DFT results

According to r2SCAN with half a core hole, an O atom (neighbours Ga at 1.86 Å (which has 5 O), Zn at 1.88 Å (5 O), In at 2.10 Å (6 O), Zn at 2.15 Å (5 O)) in a-InGaZnO₄ model prepared by cooling at 3 K/ps (defect-free, quenched sample 3, 1 eV broadening, energy scale calibrated to ZnO's measured peak) (remark: such values missed their lab check; a learned potential made the glass) has an oxygen K-edge XAS onset (0.25 Mb cross-section threshold) of 532.27 eV, an intensity-weighted mean energy of the O K-edge absorption (528–548 eV) of 539.82 eV, a photon energy of the 1st of 3 absorption maxima at the oxygen K edge of 534.4 eV, an absorption peak position E_peak at the O K edge (peak 2 of 3) of 539.3 eV and a photon energy at the 3rd of 3 O K-edge absorption maxima of 541.8 eV.